Simulation summary

According to DFT-r2SCAN, InAg6F12 in #148 has a silver 4d occupation number per atom of 9.6, a silver 4d band centre (filled states only, valence band top at zero) of -1.92 eV, an indium 5s occupation number per atom of 0.4, an indium 5s band centre (filled states only, valence band top at zero) of -6.42 eV, an indium 5p occupation number per atom of 0.5 and an indium 5p band centre (filled states only, valence band top at zero) of -4.79 eV.

According to DFT-r2SCAN, ZrOSe in P4/nmm has a zirconium 4d occupation number per atom of 2.0, a zirconium 4d band centre (filled states only, valence band top at zero) of -4.07 eV, an oxygen 2p occupation number per atom of 4.9, an oxygen 2p band centre (filled states only, valence band top at zero) of -4.96 eV, a selenium 4p occupation number per atom of 4.5 and a selenium 4p band centre (filled states only, valence band top at zero) of -2.85 eV.

According to DFT-r2SCAN, Ga2AgIr2MnTi2 in #115 has a silver 4d occupation number per atom of 9.7, an occupied Ag 4d band center relative to the Fermi level of -5.85 eV, a gallium 4s occupation number per atom of 1.2, an occupied Ga 4s band center relative to the Fermi level of -7.71 eV, a gallium 4p occupation number per atom of 2.7 and an occupied Ga 4p band center relative to the Fermi level of -3.82 eV.

According to DFT-r2SCAN, Al2NiMn in #123 has a manganese 3d occupation number per atom of 5.9, an occupied Mn 3d band center relative to the Fermi level of -2.69 eV, a nickel 3d occupation number per atom of 8.9, an occupied Ni 3d band center relative to the Fermi level of -2.22 eV, an aluminum 3p occupation number per atom of 2.4 and an occupied Al 3p band center relative to the Fermi level of -4.19 eV.

According to DFT-r2SCAN, Ba2AuAl4Ge3 in P-4m2 has a germanium 4s occupation number per atom of 1.4, an occupied Ge 4s band center relative to the Fermi level of -8.98 eV, a germanium 4p occupation number per atom of 3.2 and an occupied Ge 4p band center relative to the Fermi level of -3.48 eV.

At the DFT-r2SCAN level, RbBiSe2O8 in #148 shows a selenium 4p occupation number per atom of 1.4, a selenium 4p band centre (filled states only, valence band top at zero) of -5.41 eV, an oxygen 2p occupation number per atom of 4.9 and an oxygen 2p band centre (filled states only, valence band top at zero) of -2.40 eV.

According to DFT-r2SCAN, ZnMn2 in #139 has a manganese 3d occupation number per atom of 5.7, an occupied Mn 3d band center relative to the Fermi level of -3.35 eV, a zinc 3d occupation number per atom of 9.9 and an occupied Zn 3d band center relative to the Fermi level of -7.57 eV.

According to DFT-r2SCAN, Ti3In2S6 in #2 has an indium 5s occupation number per atom of 1.7, an occupied In 5s band center relative to the Fermi level of -4.06 eV, an indium 5p occupation number per atom of 1.1, a titanium 3d occupation number per atom of 2.7, an occupied Ti 3d band center relative to the Fermi level of -3.24 eV and a sulfur 3p occupation number per atom of 4.7.